DFT results

| Formula | Case | Functional | Remark | Base-10 logarithm of the TiN(100)-to-Si3N4 uptake rate ratio at 150 °C |
|---|---|---|---|---|
| bare TiN(100) versus amorphous Si3N4 with 4.3 NH2 and 4.3 NH per nm² | initial uptake of tricarbonyl(2,3-dimethylbutadiene)ruthenium after the inhibitor ethanol (100 Pa; a layer with a one-molecule gap in each cell wherever it stays), precursor at 10 Pa | transition-state theory on rev-vdW-DF2//r2SCAN+rVV10 (no better than guessing on published processes) | this method missed its lab check on sticking probabilities; first steps on ideal surfaces, not a film's selectivity; one patch of a glass that a learned potential made; the slab has a lower form; this approach missed its lab check on selectivity; uptake on Si3N4 is rough; uptake on TiN(100) may be too low | -9.2 |